{"compound": "NaMn₂H₃O", "space_group": "I-4m2", "method": "r2SCAN meta-GGA", "volume [A^3/atom]": 10.9}